Calculated properties

r2SCAN predicts that P on O's site in ZnInGaO4 in R3m (on the 3a site with 3 Ga neighbours at a mean 1.91 Å) has a P–O nearest-neighbour bond length for charge +7 of 1.54 Å, a phosphorus displacement from the lattice site in the +7 charge state of 2.62 Å and a phosphorus displacement from the lattice site in the +5 charge state of 2.48 Å.
DD-RSH-CAM predicts that a phosphorus atom occupying an oxygen lattice site (P(O)) in C-type Y2O3 has a P–O nearest-neighbour bond length for charge +7 of 1.51 Å and a phosphorus displacement from the lattice site in the +7 charge state of 2.36 Å.
DD-RSH-CAM gives a phosphorus atom occupying an oxygen lattice site (P(O)) in ferroelectric LiTaO3 a P–O nearest-neighbour bond length for charge +7 of 1.69 Å, a P–O nearest-neighbour bond length for charge +5 of 1.50 Å and a phosphorus displacement from the lattice site in the +5 charge state of 1.43 Å.